Calculated properties

When substitutional Mo on the Nb site at the 180° (112̄0) domain wall of LiNbO₃ (R3c) (Y-type wall, q = +1, defect at (0.5, 0.5, 0.5) in the rhombohedral cell of the paraelectric parent, 82 Å² of wall per defect) is calculated with LDA on r2SCAN+rVV10 geometries (remark: not checked against measurements; uncorrected for its images' field, which can attract the wall), the trapping energy of the defect at the domain wall, positive if attractive is 0.021 eV and the unsigned energy difference of the defect between the two domains is 0.007 eV.

We ran HSE06 on r2SCAN+rVV10 geometries on substitutional Bi_Pb at the 180° domain boundary on (100) in tetragonal PbTiO₃ (SrTiO₃-clamped a and b axes, net charge +1 on the defect, crystal coordinates (0, 0, 0) in the non-polar parent cell, defect density on the wall 1 per 65 Å²) (remark: not checked against measurements; uncorrected for its images' field, which can attract the wall) and found that its trapping energy of the defect at the domain wall, positive if attractive is 0.020 eV and its unsigned energy difference of the defect between the two domains is 0.003 eV.

When Zr substituting for Al at the 180° domain wall on (101̄0) in wurtzite AlN (zigzag inversion domain wall IDB*, defect charge +1, one defect in every 93 Å² of wall plane) is calculated with PBEsol on r2SCAN+rVV10 geometries (remark: not checked against measurements; uncorrected for its images' field, which can attract the wall), the trapping energy of the defect at the domain wall, positive if attractive is 0.032 eV and the unsigned energy difference of the defect between the two domains is 0.000 eV.

We ran PBEsol on r2SCAN+rVV10 geometries on Al substituting for Zr paired with an O vacancy at the 180° domain wall on (010) in polar orthorhombic (Pca2₁) ZrO₂ (Pbca-like wall with tetragonal mode reversed and polar layers in registry, q = +1, defect pair at (0, 0, 0) and (-0.25, -0.25, 0.25) in the nonpolar parent cell, 3-fold coordinated O site, one pair per 54 Å² of wall) (remark: not checked against measurements; uncorrected for its images' field, which can attract the wall) and found that its trapping energy of the defect at the domain wall, positive if attractive is 0.038 eV and its unsigned energy difference of the defect between the two domains is 0.000 eV.

We ran LDA on r2SCAN+rVV10 geometries on Sr_Hf at the 180° domain wall on (100) in polar orthorhombic HfO₂ (space group Pca2_1) (defect of charge -2 at (0, 0, 0) in paraelectric parent coordinates, one per 51 Å² of wall, tetragonal pattern unreversed, polar layers unshifted) (remark: not checked against measurements; the fixed cell favours places midway through a step; uncorrected for its images' field, which can attract the wall) and found that its trapping energy of the defect at the domain wall, positive if attractive is 0.158 eV.

We ran r2SCAN+rVV10 on Si_Hf at the 180° domain wall on (010) in polar orthorhombic HfO₂ (space group Pca2_1) (defect of charge 0 at (0, 0, 0) in paraelectric parent coordinates, one per 53 Å² of wall, tetragonal pattern unreversed, polar layers unshifted) (remark: not checked against measurements; the wall slides freely from some places; the wall is held partway through a step, so it depends on the defects' spacing) and found that its trapping energy of the defect at the domain wall, positive if attractive is 0.941 eV.

We ran HSE06 on r2SCAN+rVV10 geometries on N_O at the 180° domain wall on (010) in polar orthorhombic HfO₂ (space group Pca2_1) (no sign change of the tetragonal X2⁻ mode, polar layers in register, net charge -1, defect at fractional position (0.25, 0.75, 0.25) of the nonpolar parent, O site with CN = 3, wall area 106 Å² per defect) (remark: not checked against measurements; uncorrected for its images' field, which can attract the wall) and found that its trapping energy of the defect at the domain wall, positive if attractive is 0.156 eV and its unsigned energy difference of the defect between the two domains is 0.003 eV.

We ran HSE06 on r2SCAN+rVV10 geometries on a missing N atom at the 180° domain boundary on (101̄0) in wurtzite-phase AlN (zigzag inversion domain wall IDB*, defect charge +1, one defect in every 185 Å² of wall plane) (remark: not checked against measurements; uncorrected for its images' field, which can attract the wall) and found that its trapping energy of the defect at the domain wall, positive if attractive is 0.215 eV and its unsigned energy difference of the defect between the two domains is 0.000 eV.

When vanadium substituted for niobium at the 180° domain wall on the (112̄0) plane of LiNbO₃ (space group R3c) (Y-type wall, q = 0, defect at (0.5, 0.5, 0.5) in the rhombohedral cell of the paraelectric parent, 82 Å² of wall per defect) is calculated with r2SCAN on r2SCAN+rVV10 geometries (remark: not checked against measurements), the trapping energy of the defect at the domain wall, positive if attractive is 0.006 eV and the unsigned energy difference of the defect between the two domains is 0.000 eV.

We ran HSE06 on r2SCAN+rVV10 geometries on Hf substituting for Al at the 180° domain wall on (101̄0) in wurtzite AlN (zigzag inversion domain wall IDB*, defect charge +1, one defect in every 185 Å² of wall plane) (remark: not checked against measurements; uncorrected for its images' field, which can attract the wall) and found that its trapping energy of the defect at the domain wall, positive if attractive is 0.026 eV and its unsigned energy difference of the defect between the two domains is 0.000 eV.

When the Gd_Hf defect at the head-to-tail 90° (011) domain wall in Pca21 HfO₂ (twinning by the b/c axis swap (a,c,b), defect in charge state -1 located at (0, 0, 0) in the cell of the nonpolar parent structure, one per 74 Å² of twin wall) is calculated with r2SCAN on r2SCAN+rVV10 geometries (remark: not checked against measurements; the periodic cell distorts the wall's potential step; the wall slides freely from some places; uncorrected for its images' field, which can attract the wall), the trapping energy of the defect at the domain wall, positive if attractive is 0.038 eV.

We ran HSE06 on r2SCAN+rVV10 geometries on Al substituting for Hf paired with an O vacancy at the 180° domain wall on (010) in polar orthorhombic (Pca2₁) HfO₂ (same sign of tetragonal distortion in both domains, no polar-layer offset, defect of charge +1 at fractional coordinates (0, 0, 0) and (0.25, -0.25, 0.25) of the paraelectric parent, 3-coordinated oxygen site, wall area 53 Å² per defect) (remark: not checked against measurements; the defect partly reverses its neighbours; the wall slides freely from some places; uncorrected for its images' field, which can attract the wall) and found that its trapping energy of the defect at the domain wall, positive if attractive is 0.399 eV.

When an Mg_Al + O_N complex at the (213̄0)-plane 180° domain wall in wurtzite AlN (IDB* with kinks 2.5 u.c. apart, migration step = shift of the existing kinks, q = 0, r1 = (0.333, 0.667, 0), r2 = (-0.333, 0.333, 0) (fractional, nonpolar parent cell), A_wall = 82 Å² per defect) is calculated with PBEsol on r2SCAN+rVV10 geometries (remark: not checked against measurements), the trapping energy of the defect at the domain wall, positive if attractive is 0.167 eV and the unsigned energy difference of the defect between the two domains is 0.000 eV.

We ran r2SCAN+rVV10 on In substituting for Ga at the 180° domain wall on (101̄0) in wurtzite GaN (zigzag inversion domain wall IDB*, defect charge 0, one defect in every 99 Å² of wall plane) (remark: not checked against measurements) and found that its trapping energy of the defect at the domain wall, positive if attractive is 0.007 eV and its unsigned energy difference of the defect between the two domains is 0.000 eV.

We ran r2SCAN on r2SCAN+rVV10 geometries on an Si_Al + C_N complex at the (101̄0)-plane 180° domain wall in wurtzite AlN (IDB* (zigzag) domain wall, defect charge 0, positions (0.333, 0.667, 0) and (0.333, 0.667, -0.5) in units of the non-polar parent lattice vectors, 93 Å² of wall per defect) (remark: not checked against measurements) and found that its trapping energy of the defect at the domain wall, positive if attractive is 0.128 eV and its unsigned energy difference of the defect between the two domains is 0.757 eV.

We ran PBEsol on r2SCAN+rVV10 geometries on Ta_Hf at the 180° domain wall on (100) in polar orthorhombic HfO₂ (space group Pca2_1) (defect of charge +1 at (0, 0, 0) in paraelectric parent coordinates, one per 51 Å² of wall, tetragonal pattern unreversed, polar layers unshifted) (remark: not checked against measurements; the fixed cell favours places midway through a step; uncorrected for its images' field, which can attract the wall) and found that its trapping energy of the defect at the domain wall, positive if attractive is 0.061 eV.

When Y in place of Hf paired with a vacancy of O at the 180° domain wall on (110) in polar orthorhombic (Pca21) Hf0.5Zr0.5O2 (with the tetragonal pattern reversed and the polar layers in register, cations ordered in planes that alternate along c, charge +1, defect at (0, 0, 0) and (0.25, -0.25, -0.25) of the non-polar parent's cell, 3-fold O site, one defect per 74 Å² of wall) is calculated with HSE06 on r2SCAN+rVV10 geometries (remark: not checked against measurements; the defect changes its form as the wall passes; a layer can be half reversed, so the wall's places are only nominal; the wall slides freely from some places; the wall is held partway through a step, so it depends on the defects' spacing; uncorrected for its images' field, which can attract the wall), the trapping energy of the defect at the domain wall, positive if attractive is 0.743 eV.

We ran PBEsol on r2SCAN+rVV10 geometries on polar orthorhombic Pca2₁ HfO₂ with an O vacancy at the 180° domain wall on (100) (with the tetragonal pattern reversed and the polar layers in register, charge +2, defect at (0.25, 0.75, 0.25) of the non-polar parent's cell, 3-fold O site, one defect per 51 Å² of wall) (remark: not checked against measurements; the wall slides freely from some places; the wall is held partway through a step, so it depends on the defects' spacing; uncorrected for its images' field, which can attract the wall) and found that its trapping energy of the defect at the domain wall, positive if attractive is 1.099 eV.

When Li substituting for Zn at the 180° domain wall on (101̄0) in wurtzite ZnO (zigzag inversion domain wall IDB*, defect charge -1, one defect in every 101 Å² of wall plane) is calculated with HSE06 on r2SCAN+rVV10 geometries (remark: not checked against measurements; uncorrected for its images' field, which can attract the wall), the trapping energy of the defect at the domain wall, positive if attractive is 0.071 eV and the unsigned energy difference of the defect between the two domains is 0.000 eV.

When Y substituting for Zr paired with an O vacancy at the 180° domain wall on (100) in polar orthorhombic (Pca2₁) ZrO₂ (same sign of tetragonal distortion in both domains, no polar-layer offset, defect of charge +1 at fractional coordinates (0, 0, 0) and (0.25, -0.25, 0.25) of the paraelectric parent, 3-coordinated oxygen site, wall area 51 Å² per defect) is calculated with LDA on r2SCAN+rVV10 geometries (remark: not checked against measurements; the defect changes its form as the wall passes; a layer can be half reversed, so the wall's places are only nominal; the wall slides freely from some places; the fixed cell favours places midway through a step; the wall is held partway through a step, so it depends on the defects' spacing; uncorrected for its images' field, which can attract the wall), the trapping energy of the defect at the domain wall, positive if attractive is 0.458 eV.

We ran r2SCAN on r2SCAN+rVV10 geometries on C substituting for N at the 180° domain wall on (101̄0) in wurtzite AlN (zigzag inversion domain wall IDB*, defect charge -1, one defect in every 93 Å² of wall plane) (remark: not checked against measurements; uncorrected for its images' field, which can attract the wall) and found that its trapping energy of the defect at the domain wall, positive if attractive is 0.035 eV and its unsigned energy difference of the defect between the two domains is 0.000 eV.

We ran r2SCAN+rVV10 on Y in place of Hf paired with a vacancy of O at the 180° domain wall on (110) in polar orthorhombic (Pca21) HfO2 (with the tetragonal pattern reversed and the polar layers in register, charge +1, defect at (0, 0, 0) and (0.25, -0.25, 0.25) of the non-polar parent's cell, 3-fold O site, one defect per 73 Å² of wall) (remark: not checked against measurements; uncorrected for its images' field, which can attract the wall) and found that its trapping energy of the defect at the domain wall, positive if attractive is 1.075 eV and its unsigned energy difference of the defect between the two domains is 0.001 eV.

When Cr substituting for Al at the 180° domain wall on (112̄0) in wurtzite AlN (armchair IDB, charge state q = 0, defect coverage of 1 per 107 Å² of domain wall) is calculated with r2SCAN+rVV10 (remark: not checked against measurements), the trapping energy of the defect at the domain wall, positive if attractive is 0.207 eV and the unsigned energy difference of the defect between the two domains is 0.002 eV.

When La_Hf at the 180° domain wall on (100) in polar orthorhombic HfO₂ (space group Pca2_1) (defect of charge -1 at (0.5, 0, 0.5) in paraelectric parent coordinates, one per 51 Å² of wall, tetragonal pattern unreversed, polar layers unshifted) is calculated with LDA on r2SCAN+rVV10 geometries (remark: not checked against measurements; the fixed cell favours places midway through a step; uncorrected for its images' field, which can attract the wall), the trapping energy of the defect at the domain wall, positive if attractive is 0.068 eV.